First-principles data

[RPBE] fcc Rh symmetric tilt Σ5 (310)/[001] GB with In solute, 0.91 nm² per solute atom (remark: only its sign in r2SCAN was checked against measurements): Rice-Wang change in the work of separation per solute atom (negative if embrittling) (solute left where the cleavage finds it) = -0.57 eV
[DFT-PBEsol] interstitial O at the Σ5 (310)[001] symmetric tilt grain boundary in θ-CuAl2, 0.91 nm² per solute atom (remark: not checked against measurements; the fracture surfaces are metastable): Rice-Wang change in the work of separation per solute atom (negative if embrittling) (solute at its most stable site on either fracture surface) = -0.41 eV
[r²SCAN+rVV10] Zn at the coincidence interface of Mo(110) with two sheets of graphene, one solute atom per 1.12 nm², matched at 16:22 surface cells, rotated by 6.2°, graphene strained by -0.1% and -2.6% (remark: the same calculation in r2SCAN missed its lab check; an idealized interface, with no sites tried inside the graphene): Rice-Wang change in the work of separation per solute atom (negative if embrittling) (solute on the graphene fracture surface) = 2.02 eV, change in the work of separation per area (solute on the graphene fracture surface) = 0.29 J/m²
[RPBE] interfacial Zr in the Rh(111)/Ta-TaN(0001) coincidence interface (Ta-terminated TaN, WC structure type), areal solute density 1/1.00 nm⁻², commensurate 16:13 surface cells, θ = 13.9°, ε(TaN) = 1.5%, 1.5% (remark: the same calculation in r2SCAN missed its lab check; an idealized interface, with no sites tried inside the TaN; the conductor would break within itself first): Rice-Wang change in the work of separation per solute atom (negative if embrittling) (solute on the TaN fracture surface) = 2.00 eV
[DFT-PBEsol] O at the bcc W Σ17 (530)[001] symmetric tilt grain boundary, 0.88 nm² per solute atom (remark: only its sign in r2SCAN was checked against measurements): Rice-Wang change in the work of separation per solute atom (negative if embrittling) (solute at its most stable site on either fracture surface) = -2.72 eV
[DFT-r2SCAN] Ru substituting for Ni at the Σ11 (113)[1-10] symmetric tilt grain boundary in fluorite NiSi2, one solute atom per 0.72 nm² (remark: not checked against measurements; the cut leaves faces that lie above the crystal's plain ones): Rice-Wang change in the work of separation per solute atom (negative if embrittling) (solute at its most stable site on either fracture surface) = 0.84 eV, change in the work of separation per area (solute at its most stable site on either fracture surface) = 0.19 J/m², free-surface segregation energy from a substitutional site in bulk NiSi2 (negative if bound) (solute at its most stable site on either fracture surface) = 0.74 eV
[RPBE] In at the bcc Mo Σ3(110) twist grain boundary, 0.84 nm² per solute atom (remark: only its sign in r2SCAN was checked against measurements): Rice-Wang change in the work of separation per solute atom (negative if embrittling) (solute at its most stable site on either fracture surface) = -2.05 eV
[DFT-PBEsol] magnesium at the Σ9 (114)[1-10] symmetric tilt grain boundary in fcc copper, 1.08 nm² per solute atom (remark: only its sign in r2SCAN was checked against measurements): Rice-Wang change in the work of separation per solute atom (negative if embrittling) (solute left where the cleavage finds it) = -0.15 eV
[RPBE] Fe segregant at the Ti-terminated Ru(0001)/TiN(111) coincidence interface, areal solute density 1/1.01 nm⁻², commensurate 16:13 surface cells, θ = 13.9°, ε(TiN) = 0.3%, 0.3% (remark: the same calculation in r2SCAN missed its lab check; an idealized interface, with no sites tried inside the TiN; the conductor would break within itself first): Rice-Wang change in the work of separation per solute atom (negative if embrittling) (solute on the TiN fracture surface) = 0.61 eV
[DFT-r2SCAN] interstitial B atom at the NiAl(110) / N-terminated wz-AlN(000-1) coincidence heterointerface, areal solute density 1/0.93 nm⁻², commensurate 8:11 surface cells, θ = 12.4°, ε(AlN) = 3.7%, -2.7% (remark: this method missed its lab check; an idealized interface, with no sites tried inside the AlN; the fracture surfaces are metastable; the conductor would break within itself first): Rice-Wang change in the work of separation per solute atom (negative if embrittling) (solute on the NiAl fracture surface) = -0.24 eV, change in the work of separation per area (solute on the NiAl fracture surface) = -0.04 J/m²
[RPBE] H interstitial at the (10-12) twin boundary in WC-type TaN, 0.69 nm² per solute atom (remark: not checked against measurements): Rice-Wang change in the work of separation per solute atom (negative if embrittling) (solute left where the cleavage finds it) = -0.70 eV
[DFT-r2SCAN] Cr at the coincidence interface of Mo(110) with β-Si3N4(0001), one solute atom per 1.05 nm², matched at 15:2 surface cells, rotated by 19.5°, Si3N4 strained by 3.6% and 1.5% (remark: this method missed its lab check; an idealized interface, with no sites tried inside the Si3N4; the fracture surfaces are metastable): Rice-Wang change in the work of separation per solute atom (negative if embrittling) (solute on the Mo fracture surface) = 0.35 eV, change in the work of separation per area (solute on the Mo fracture surface) = 0.05 J/m²
[RPBE] S segregated to the coincidence interface between Cu(111) and Mo(110), one solute atom per 1.11 nm², with Mo strained 0.3% and -1.7% to fit a 10:8 surface-cell match at 5.3° rotation (remark: the same calculation in r2SCAN missed its lab check; an idealized interface, with no sites tried inside the Mo; the conductor would break within itself first): Rice-Wang change in the work of separation per solute atom (negative if embrittling) (solute on the Cu fracture surface) = -1.18 eV
[RPBE] Al substituting for Si at the (111) twin boundary in MnP-type NiSi, one solute atom per 1.14 nm² (remark: not checked against measurements; the cut leaves faces that lie above the crystal's plain ones): Rice-Wang change in the work of separation per solute atom (negative if embrittling) (solute at its most stable site on either fracture surface) = -0.22 eV
[RPBE] chromium at the coincidence-lattice interface of rhodium (111) with the oxygen-terminated (0001) face of α-quartz SiO2, areal solute density 1/0.81 nm⁻², commensurate 13:4 surface cells, θ = 13.9°, ε(SiO2) = -1.5%, -1.5% (remark: the same calculation in r2SCAN missed its lab check; an idealized interface, with no sites tried inside the SiO2; the fracture surfaces are metastable; the bare oxygen-rich face may have a lower form): Rice-Wang change in the work of separation per solute atom (negative if embrittling) (solute on the Rh fracture surface) = 1.92 eV
[RPBE] MoSi2 (C11b), (114)[1-10] symmetric tilt GB, Co on Mo site, 0.81 nm² per solute atom (remark: not checked against measurements; the fracture surfaces are metastable): Rice-Wang change in the work of separation per solute atom (negative if embrittling) (solute at its most stable site on either fracture surface) = -1.09 eV
[DFT-r2SCAN] Sb impurity at the coincidence-matched Cu(111)/Ta(110) (bcc) heterointerface, one solute atom per 0.78 nm², with Ta strained 3.1% and -2.7% to fit a 14:10 surface-cell match at 10.2° rotation (remark: this method missed its lab check; an idealized interface, with no sites tried inside the Ta; the conductor would break within itself first): Rice-Wang change in the work of separation per solute atom (negative if embrittling) (solute on the Cu fracture surface) = -1.28 eV, change in the work of separation per area (solute on the Cu fracture surface) = -0.26 J/m²
[DFT-r2SCAN] Rh-substituting Ag at the [001] symmetric tilt Σ5 (310) grain boundary in CsCl-type RhAl, 0.84 nm² per solute atom (remark: not checked against measurements): Rice-Wang change in the work of separation per solute atom (negative if embrittling) (solute at its most stable site on either fracture surface) = -1.16 eV, change in the work of separation per area (solute at its most stable site on either fracture surface) = -0.22 J/m², free-surface segregation energy from a substitutional site in bulk RhAl (negative if bound) (solute at its most stable site on either fracture surface) = -2.61 eV
[DFT-HSE06] Zr substituting for Hf at the (-111) twin boundary in monoclinic HfO2, charge 0, one solute atom per 1.32 nm² (remark: not checked against measurements): Rice-Wang change in the work of separation per solute atom (negative if embrittling) (solute at its most stable site on either fracture surface) = 0.00 eV
[RPBE] Sn at the coincidence interface of Ru(0001) with Ti(0001), one solute atom per 1.01 nm², matched at 16:13 surface cells, rotated by 13.9°, Ti strained by 2.2% and 2.2% (remark: the same calculation in r2SCAN missed its lab check; an idealized interface, with no sites tried inside the Ti; the conductor would break within itself first): Rice-Wang change in the work of separation per solute atom (negative if embrittling) (solute on the Ru fracture surface) = -1.79 eV
[RPBE] Ti substituting for Mo at the coincidence interface of tetragonal MoSi2(110) with β-Si3N4(0001), areal solute density 1/0.53 nm⁻², commensurate 3:1 surface cells, θ = 29.9°, ε(Si3N4) = 3.1%, 2.8% (remark: the same calculation in r2SCAN missed its lab check; an idealized interface, with no sites tried inside the Si3N4; the fracture surfaces are metastable): Rice-Wang change in the work of separation per solute atom (negative if embrittling) (solute on the MoSi2 fracture surface) = -0.34 eV
[DFT-r2SCAN] W at the Ir(111)‖3C-SiC(111) coincidence interface, SiC being Si-terminated, areal solute density 1/0.77 nm⁻², commensurate 4:3 surface cells, θ = 30°, ε(SiC) = 1.9%, 1.9% (remark: this method missed its lab check; an idealized interface, with no sites tried inside the SiC; the conductor would break within itself first): Rice-Wang change in the work of separation per solute atom (negative if embrittling) (solute on the Ir fracture surface) = -0.32 eV, change in the work of separation per area (solute on the Ir fracture surface) = -0.07 J/m²
[DFT-r2SCAN] interstitial F at the coincidence interface of C54 TiSi2(001) with N-terminated wurtzite AlN(000-1), one solute atom per 0.79 nm², matched at 4:9 surface cells, rotated by 0.1°, AlN strained by 2.5% and 1.9%, with a the shortest axis and c the longest (remark: this method missed its lab check; an idealized interface, with no sites tried inside the AlN; the fracture surfaces are metastable; a lower, rearranged form on a fracture surface isn't counted; the conductor would break within itself first; includes a transfer of charge that parted faces wouldn't have): Rice-Wang change in the work of separation per solute atom (negative if embrittling) (solute on the AlN fracture surface) = 1.29 eV, change in the work of separation per area (solute on the AlN fracture surface) = 0.26 J/m²
[DFT-PBEsol] interstitial N at the coincidence interface of Si-terminated CoSi2(111) with bcc Ta(110), one solute atom per 1.22 nm², with Ta strained 0.5% and -1.5% to fit a 5:8 surface-cell match at 24.7° rotation (remark: the same calculation in r2SCAN missed its lab check; an idealized interface, with no sites tried inside the Ta; the conductor would break within itself first): Rice-Wang change in the work of separation per solute atom (negative if embrittling) (solute on the CoSi2 fracture surface) = 1.94 eV
[DFT-r2SCAN] Cu at the coincidence interface of Ir(111) with Ti(0001), one solute atom per 1.02 nm², matched at 16:13 surface cells, rotated by 13.9°, Ti strained by 2.7% and 2.7% (remark: this method missed its lab check; an idealized interface, with no sites tried inside the Ti; the interface's composition is only metastable; a lower structure may exist; the conductor would break within itself first): Rice-Wang change in the work of separation per solute atom (negative if embrittling) (solute on the Ir fracture surface) = -0.10 eV, change in the work of separation per area (solute on the Ir fracture surface) = -0.02 J/m²
[RPBE] Ni at the coincidence interface of Rh(111) with Si-terminated 3C-SiC(111), one solute atom per 0.75 nm², matched at 4:3 surface cells, rotated by 30°, SiC strained by 0.7% and 0.7% (remark: the same calculation in r2SCAN missed its lab check; an idealized interface, with no sites tried inside the SiC; the conductor would break within itself first): Rice-Wang change in the work of separation per solute atom (negative if embrittling) (solute on the Rh fracture surface) = -0.02 eV
[DFT-r2SCAN] nickel at the coincidence-lattice interface between Ru(0001) and the N-terminated (0001) face of WC-type TaN, areal solute density 1/1.01 nm⁻², commensurate 16:13 surface cells, θ = 13.9°, ε(TaN) = 2.2%, 2.2% (remark: this method missed its lab check; an idealized interface, with no sites tried inside the TaN; the fracture surfaces are metastable): Rice-Wang change in the work of separation per solute atom (negative if embrittling) (solute on the Ru fracture surface) = 0.16 eV, change in the work of separation per area (solute on the Ru fracture surface) = 0.03 J/m²
[DFT-r2SCAN] As segregated to the coincidence interface between Mo(001) and TiN(001), areal solute density 1/0.79 nm⁻², commensurate 8:9 surface cells, θ = 45°, ε(TiN) = -0.7%, -0.7% (remark: this method missed its lab check; an idealized interface, with no sites tried inside the TiN): Rice-Wang change in the work of separation per solute atom (negative if embrittling) (solute on the Mo fracture surface) = -1.42 eV, change in the work of separation per area (solute on the Mo fracture surface) = -0.29 J/m²
[DFT-PBEsol] Bi at the coincidence-site interface formed by Cu(111) and wurtzite-type AlN(000-1) with N termination, areal solute density 1/0.72 nm⁻², commensurate 13:9 surface cells, θ = 13.9°, ε(AlN) = -2.2%, -2.2% (remark: the same calculation in r2SCAN missed its lab check; an idealized interface, with no sites tried inside the AlN; the cell's two interfaces act on each other across the thin layer; may depend strongly on the coverage; the fracture surfaces are metastable; the conductor would break within itself first): Rice-Wang change in the work of separation per solute atom (negative if embrittling) (solute on the Cu fracture surface) = -1.42 eV
[DFT-r2SCAN] Ta substituting for Co at the coincidence interface of Si-terminated CoSi2(111) with Ta-terminated WC-type TaN(0001), areal solute density 1/0.86 nm⁻², commensurate 7:12 surface cells, θ = 10.9°, ε(TaN) = -2.2%, -2.2% (remark: this method missed its lab check; an idealized interface, with no sites tried inside the TaN; the conductor would break within itself first): Rice-Wang change in the work of separation per solute atom (negative if embrittling) (solute on the TaN fracture surface) = 2.04 eV, change in the work of separation per area (solute on the TaN fracture surface) = 0.38 J/m²
[DFT-PBEsol] Ti substituting for Si at the coincidence interface of tetragonal WSi2(110) with Si-terminated 3C-SiC(111), areal solute density 1/0.71 nm⁻², commensurate 4:9 surface cells, θ = 0.2°, ε(SiC) = -1.7%, -2.5% (remark: the same calculation in r2SCAN missed its lab check; an idealized interface, with no sites tried inside the SiC; includes a transfer of charge that parted faces wouldn't have): Rice-Wang change in the work of separation per solute atom (negative if embrittling) (solute on the SiC fracture surface) = 2.06 eV
[RPBE] Cu at the coincidence interface of Ru(0001) with β-Si3N4(0001), one solute atom per 1.58 nm², matched at 25:3 surface cells, rotated by 30°, Si3N4 strained by 2.6% and 2.6% (remark: the same calculation in r2SCAN missed its lab check; an idealized interface, with no sites tried inside the Si3N4; the fracture surfaces are metastable; includes a transfer of charge that parted faces wouldn't have): Rice-Wang change in the work of separation per solute atom (negative if embrittling) (solute on the Si3N4 fracture surface) = 0.64 eV